First-principles data

Within vdW-DF-cx, the neutral Se_i defect in KScSe2 (R-3m) (28-atom cell, from the pure elements) (remark: doubtful: it includes the strain energy of another functional's geometry) is found to have a defect formation enthalpy ΔHf of 1.62 eV. Within PBEsol, the (100) surface of SrZn2AlSi (I4mm) (10.6 Å film) is found to have a mean density of states in a window of roughly ±0.2 eV centred on EF of 0.312 states/eV per atom. a (110)-oriented RhNi3Al4 surface (P4/mmm) (6.1 Å film) was studied in PBEsol (remark: doubtful: the k-mesh, or the interpolation on it, may be too coarse), where its WF equals 4.84 eV. Within r²SCAN+rVV10, a (100)-oriented In4AlAs5 surface (I-4) (14.2 Å film) is found to have a VBM depth below vacuum of 4.86 eV. Within r²SCAN+SOC, a (0001)-oriented Au2AgZn4 surface (R-3m) (20.7 Å film) is found to have a mean density of states in a window of roughly ±0.2 eV centred on EF of 0.267 states/eV per atom. Within HSE06+D3(BJ), a 2D form of Hf3Se2 (I4/mmm) (1 layer) (remark: doubtful) is found to have a WF of 3.84 eV. Within MACE-MPA-0 (machine-learned potential), In3Bi3Te2Se4 (P1) is found to have an E_form of -0.33 eV atom⁻¹. a (100)-oriented Ba4PBiO surface (I4mm) (5.1 Å film) was studied in r2SCAN, where its VBM depth below vacuum equals 1.96 eV. Within r²SCAN+D3(BJ)+SOC, Ta3VS10 (Pm) is found to have a volume per atom of 26.9 A^3/atom. The La_Mo defect in WC-type MoN (25% La) was studied in PBEsol, where its mean density of states in a window of roughly ±0.4 eV centred on EF equals 0.371 states/eV per atom. Within PET-OMat-S+D3(BJ) (machine-learned potential), a (110)-oriented RbTlS surface (C2/m) (4.2 Å film) is found to have an E_surf of 0.21 J m-2. RhAl3 (P63/mmc) was studied in WC, where its mean density of states in a window of roughly ±0.2 eV centred on EF equals 0.211 states/eV per atom. Within SevenNet-l3i5 (machine-learned potential), Ca2Au6Sb (P-3m1) is found to have a bulk modulus K of 72 GPa. Within TM, a (110)-oriented GaGe2Bi surface (I-42d) (6.4 Å film) (remark: doubtful) is found to have a mean density of states in a window of roughly ±0.2 eV centred on EF of 0.341 states/eV per atom. Within r²SCAN+D4, the neutral V_Ag defect in FrAg2CuSe2 (C2/m) (24-atom cell, from the pure elements) is found to have a defect formation enthalpy ΔHf of 1.16 eV. Within HSE06, a (110)-oriented Pd2In surface (C2/m) (3.7 Å film) is found to have a WF of 4.27 eV. K4NaLiB2P4 (Cm) was studied in HSE06 (remark: doubtful: it includes the strain energy of another functional's geometry), where its mixing enthalpy with respect to C2/m K2NaBP2 and C2/m K2LiBP2 equals 5.461 meV/atom. Within HSE06, a (100)-oriented In2TeS4 surface (I4/m) (7.3 Å film) is found to have a VBM depth below vacuum of 6.54 eV. Within HSE06, the (11-20) surface of MgPbSnSe3 (P3m1) (4.1 Å film) is found to have an E_surf of 0.12 J m-2. MgScRhPt (P-42m) was studied in SCAN, where its mean density of states in a window of roughly ±0.4 eV centred on EF equals 0.342 states/eV per atom. Within PBEsol+D3, Rb3Li3Zn2CdS6 (F222) (remark: doubtful) is found to have an orientationally averaged effective hole mass (harmonic average) of 1.651 m_0. CdZn4SeS3Te (C2) was studied in Stillinger-Weber (force field), where its volume per atom equals 23.2 A^3/atom. Within HSE06+D3(BJ), Ta2CrS5Se (Cm) is found to have a theoretical electronic band gap of 0.00 eV. a (010)-oriented Y4Co4Ga surface (C2/m) (4.0 Å film) was studied in HSE06, where its theoretical electronic band gap equals 0.00 eV. Within r2SCAN, a film, in (10-10) orientation, of Y3PSe2 (about 14 Å thick ({211} on the underlying cubic axes), with La for the outermost Y) is found to have a mean density of states in a window of roughly ±0.2 eV centred on EF of 0.385 states/eV per atom. Within r²SCAN+rVV10, a (100)-oriented CaNi4Sb2 surface (I4/mcm) (7.6 Å film) is found to have a WF of 4.48 eV. The Re_U defect in USbTe (P4/nmm) (1 in 8) was studied in LDA, where its mean density of states in a window of roughly ±0.4 eV centred on EF equals 2.053 states/eV per atom, its spin polarisation in the vicinity of the Fermi level equals 79.75 %, its M_tot per cell equals 15.2 μ_B and its largest on-site spin moment equals 2.176 μ_B. The neutral V_Sr defect (next to 12 Pd, 3 Sr and 1 Y) in Sr3YPd8 (Cm) (36-atom cell) was studied in r2SCAN, where its avg. 1NN radial relaxation around the defect (+ outward, − inward) equals -0.090 Å and its maximum atomic displacement in the host lattice equals 0.708 Å. Within r2SCAN, the (110) surface of MgNi2H3 (Cmce) (8.0 Å film) is found to have a WF of 3.96 eV. Within HSE06, the neutral Mo_W defect in NbWMoCo5 (Amm2) (32-atom cell, from the pure elements) (remark: doubtful: it includes the strain energy of another functional's geometry) is found to have a defect formation enthalpy ΔHf of -0.06 eV. Within MACE-MPA-0+D3(BJ) (machine-learned potential), a (100)-oriented NaCuZrTe3 surface (Pnma) (22.1 Å film) is found to have an E_surf of 0.40 J m-2. a (001)-oriented RbNa2AuO2 surface (Pnnm) (10.1 Å film) was studied in HISS+SOC, where its VBM depth below vacuum equals 4.11 eV.